Simulation summary

PtAg<sub>3</sub> in Pm-3m, cubic, (311)-oriented surface, 7.3 Å film by optB88-vdW -> N(E) within ~0.2 eV of E<sub>F</sub> 0.328 states/eV per atom
BiAsS3 in Pnma by PBEsol (remark: doubtful: it relaxed to a cell whose proportions differ from the given one's by over 8%) -> atomic volume 22.6 Å^3/atom
ZrRhZnIn in F-43m, cubic by r2SCAN -> unit-cell parameter a 6.508 Å, crystallographic density D<sub>x</sub> 9.022 g cm⁻³, average nearest-neighbor distance 2.818 Å, shortest interatomic distance d<sub>min</sub> 2.818 Å
zinc-blende ZnTe, Sn<sub>Zn</sub>, 1 in 16 by r2SCAN -> unit-cell parameter a 6.179 Å, mean dopant–neighbour distance over the 4 closest atoms 3.024 Å, relative change in volume per atom 3.248 %
Zr<sub>3</sub>TeSe<sub>5</sub> in Cm, monoclinic by r2SCAN+rVV10 -> atomic volume 26.8 Å^3/atom
Sc2Fe3Ir in R-3m, Mn substituting for Fe, 1 in 12 by PET-OMat-S (machine-learned potential) -> substitution energy E<sub>sub</sub> 0.14 eV
PtNi3Si5 in P3m1, neutral Ni vacancy (next to 1 Pt and 7 Si), 36-atom cell, from the pure elements by r2SCAN -> energy of formation 2.08 eV
Rb<sub>2</sub>CdNiF<sub>6</sub> in Fm-3m, cubic, Cu<sub>i</sub><sup>0</sup>, 30-atom cell by r2SCAN (remark: not the ground state) -> net μ<sub>spin</sub> per cell 5 Bohr magnetons, largest atomic spin magnetic moment 1.720 Bohr magnetons
ordered Ge<sub>0.25</sub>Si<sub>0.75</sub> in P3m1, trigonal, V<sub>Ge</sub><sup>0</sup> (site 2 of 2), 32-atom cell, Ge-rich by HSE06 (remark: doubtful: it includes the strain energy of another functional's geometry) -> energy of formation 4.00 eV
Mo<sub>3</sub>Si<sub>4</sub> in I4/mmm, tetragonal, V<sub>Si</sub><sup>0</sup> (10-fold site), 35-atom cell by r2SCAN -> mean radial shift ⟨Δr⟩ of the defect's first neighbours (negative if inward) -0.018 Å, maximum host-atom displacement 0.173 Å
AgCuHgGeTe<sub>4</sub> in I-4, tetragonal, In<sub>Ge</sub>, 1 in 4 by optPBE-vdW -> substitution energy E<sub>sub</sub> -0.52 eV
Mg<sub>4</sub>GaSn<sub>3</sub> in P4/mmm, tetragonal, Sn<sub>i</sub><sup>0</sup>, 32-atom cell by r2SCAN -> maximum host-atom displacement 3.222 Å
La2AgAl7 in P4mm, neutral Al vacancy (site 4 of 5), 40-atom cell, from the pure elements by r2SCAN -> energy of formation 1.09 eV
LaRu<sub>2</sub>In<sub>2</sub>B in P4/mmm, tetragonal by HSE06 -> N(E) within ~0.4 eV of E<sub>F</sub> 0.293 states/eV per atom
IrNi<sub>4</sub>, slab cut parallel to the (100) plane, about 8 Å thick ({310} on the underlying cubic axes), with Fe for the outermost Ni by PBEsol -> average nearest-neighbor distance 2.430 Å, distance between the outermost atomic planes 7.607 Å, distance from a substituent to the closest unsubstituted atom of the slab 2.363 Å
Rb<sub>2</sub>AgNbS<sub>4</sub> in Fddd, orthorhombic by HSE06 -> calculated E<sub>g</sub> (direct) 3.218 eV
MgCd<sub>2</sub>S<sub>3</sub> in Cmc2<sub>1</sub>, orthorhombic, (010)-oriented surface, 7.1 Å film by HSE06 -> valence band maximum below the vacuum level 6.77 eV
CsGdTe4 in P4/nbm by r2SCAN -> largest atomic spin magnetic moment 7.096 Bohr magnetons
NbSnS4 in C2/m, sheet, 1 layer by r2SCAN+D3(BJ) -> formation enthalpy -0.76 eV per atom
WMoVSe<sub>6</sub>, Vac<sub>Se</sub><sup>0</sup> (next to 1 V and 2 W) in a sheet, 27-atom cell by r2SCAN (remark: doubtful) -> valence band maximum below the vacuum level 5.44 eV
IrAl<sub>3</sub> in P6<sub>3</sub>/mmc, hexagonal, Cd<sub>Ir</sub>, 5.56% Cd by r2SCAN -> unit-cell parameter a 4.289 Å, c-axis length 7.736 Å, relative change in volume per atom 0.755 %
NiCu<sub>2</sub>Sb<sub>4</sub> in C2/m, monoclinic by PBEsol (remark: doubtful: the cells may differ in a second way, such as a distortion that only some of them made, so their differences needn't come from the stated change) -> crystallographic density D<sub>x</sub> 8.159 g cm⁻³, average nearest-neighbor distance 2.602 Å, mean bond length at the Sb site for 6-fold coordination 2.767 Å
TaWMo<sub>4</sub> in Cmmm, orthorhombic, (100)-oriented surface, 6.7 Å film by MS-PBEl -> work function φ 4.62 eV
Hg<sub>3</sub>Zn<sub>3</sub>S<sub>4</sub>Se<sub>2</sub> in Pmm2, orthorhombic, H<sub>i</sub><sup>0</sup>, 24-atom cell by r2SCAN -> maximum host-atom displacement 1.615 Å
H<sub>2</sub>CuSeO<sub>5</sub> in P-1, triclinic, F<sub>O</sub> (site 5 of 5), 1 in 20 by PBEsol -> net μ<sub>spin</sub> per cell 3 Bohr magnetons, largest atomic spin magnetic moment 0.636 Bohr magnetons
Y<sub>2</sub>Sc<sub>2</sub>O in P4/mmm, tetragonal, V<sub>Sc</sub><sup>0</sup> (12-fold site), 30-atom cell, from the pure elements by MACE-MPA-0 (machine-learned potential) (remark: doubtful: it relaxed to a cell whose proportions differ from the given one's by over 8%) -> energy of formation 1.55 eV
α-Cs2CdI4 in P21/m, neutral I vacancy (4-fold site), 28-atom cell, from the pure elements by HSE06 (remark: doubtful: it includes the strain energy of another functional's geometry) -> energy of formation 2.70 eV
HgZn7Se8 in Pm, neutral Se vacancy (site 5 of 8), 32-atom cell, from the pure elements by HSE06 (remark: doubtful: it includes the strain energy of another functional's geometry) -> energy of formation 2.39 eV
Al<sub>7</sub>As<sub>3</sub>Sb<sub>4</sub> in R3m, rhombohedral, Sb<sub>As</sub><sup>0</sup> (site 3 of 3), 42-atom cell by r2SCAN -> mean radial shift ⟨Δr⟩ of the defect's first neighbours (negative if inward) 0.141 Å, maximum host-atom displacement 0.174 Å
IrFe<sub>8</sub> in I4/mmm, tetragonal by PBEsol (remark: doubtful) -> crystallographic density D<sub>x</sub> 11.05 g cm⁻³, average nearest-neighbor distance 2.406 Å, unit-cell parameter a 7.386 Å, c-axis length 3.519 Å, mean bond length at the Fe site for 12-fold coordination 2.467 Å
TaWS<sub>3</sub>Se in P1, triclinic, Bi<sub>Ta</sub> (next to 6 S), 1 in 4 by r2SCAN+D3(BJ) -> N(E) within ~0.4 eV of E<sub>F</sub> 0.356 states/eV per atom
Hf<sub>4</sub>AlC<sub>3</sub> in P6<sub>3</sub>/mmc, hexagonal, Hf<sub>i</sub><sup>0</sup>, 48-atom cell by PBEsol -> N(E) within ~0.4 eV of E<sub>F</sub> 0.233 states/eV per atom